BiInMg2 [No. 59], (100) surface plane, 13.3 Å film by rev-vdW-DF2 (remark: doubtful: it includes the strain energy of another functional's geometry) → surface energy γ 0.43 J/m^2
LaCoSb2 [P4/nmm], (101) surface, 8.0 Å film by HSE06 hybrid DFT (remark: doubtful: it includes the strain energy of another functional's geometry) → surface energy γ 0.77 J/m^2
RuSeTe [No. 198], (001) surface plane, 9.2 Å film by MS0 (remark: doubtful: it includes the strain energy of another functional's geometry) → surface energy γ 0.98 J/m^2
Hg2Cd3Se2Te3 [No. 8], (010) surface plane, 9.0 Å film by SCAN+rVV10 (remark: doubtful: it includes the strain energy of another functional's geometry) → surface energy γ 0.28 J/m^2
NiTaSi [No. 166], (11-20) surface plane, 5.8 Å film by MS-B86bl (remark: doubtful: it includes the strain energy of another functional's geometry) → surface energy γ 2.18 J/m^2
NbGe2 [No. 181], (0001) surface plane, 6.8 Å film by DFT (PBEsol) → surface energy γ 2.05 J/m^2
SnO2 [Pnma], (001) surface, 11.3 Å film by MACE-MPA-0 (machine-learned potential) → surface energy γ 0.65 J/m^2
Pt2AuCu [P63/mmc], (11-20) surface, 5.5 Å film by HSE06 hybrid DFT (remark: doubtful: it includes the strain energy of another functional's geometry) → surface energy γ 1.80 J/m^2
Rh6CuAl5 [Cmmm], (010) surface, 12.6 Å film by PET-MAD-S 1.6 (machine-learned potential) → surface energy γ 2.31 J/m^2
Mg2Ga2Al3 [C2/m], (100) surface, 4.7 Å film by DFT-LDA (remark: doubtful: it includes the strain energy of another functional's geometry) → surface energy γ 0.92 J/m^2
InZr6C [No. 148], (11-20) surface plane, 8.5 Å film by HSE06 hybrid DFT (remark: doubtful: it includes the strain energy of another functional's geometry) → surface energy γ 1.78 J/m^2
Ni3Mo [No. 194], (10-10) surface plane, 4.3 Å film by r2SCAN meta-GGA → surface energy γ 2.43 J/m^2
Sc4S [No. 166], (10-11) surface plane, 11.7 Å film by HSE12s (remark: doubtful: it includes the strain energy of another functional's geometry) → surface energy γ 1.11 J/m^2
Ca2MgRh3 [P63/mmc], (10-10) surface, 14.2 Å film by BLYP (remark: doubtful: it includes the strain energy of another functional's geometry) → surface energy γ 1.03 J/m^2
ZnZr2N [No. 166], (11-20) surface plane, 6.5 Å film by r2SCAN meta-GGA → surface energy γ 1.92 J/m^2
Zr4CoPd [P4/mcc], (101) surface, 8.3 Å film by r²SCAN+rVV10 → surface energy γ 2.05 J/m^2